* BaCu2Se2 (space group I4/mmm): DFT (r2SCAN) hole mass (in the ab plane) 1.4 m_e, hole mass (along c) 1.3 m_e